We ran rev-vdW-DF2 on solid Zr(C8H9)(C7H7) (C8H9 has SMILES C=CCc1ccc[cH-]1, C7H7 has SMILES C1=CC=C[CH-]C=C1) (molecular crystal, space group P21/c, 4 formula units per primitive cell, an ordered model of a disordered crystal) and found that its mass per unit volume is 1.576 g/cm3 and its unique-axis lattice constant is 8.019 Å.